Simulation summary

Within PBEsol+D3(BJ), InSnBi (space group F-43m) is found to have an E_form of 0.11 eV per atom.
Within PBEsol, SrHg3Ga (space group I4mm) ([100] axis strained uniaxially by +0.75%) is found to have an electronic density of states near the Fermi level (within about 0.2 eV) of 0.425 states/eV per atom, a strain energy of 0.194 meV/atom and an axial stress under uniaxial loading (tensile positive) of 0.344 GPa.
TlInZnSiTe4 (space group I222) was studied in BEEF-vdW (remark: doubtful: the cell and its end members may not have kept one structure), where its Tl2ZnSiTe4–In2ZnSiTe4 mixing energy (I-42m endmembers as reference) equals 0.764 meV/atom.
CaIrGaAl (space group R3m) was studied in OFR2, where its electronic density of states near the Fermi level (within about 0.2 eV) equals 0.380 states/eV per atom and its average electron speed at the Fermi level equals 5.632 10⁵ m/s.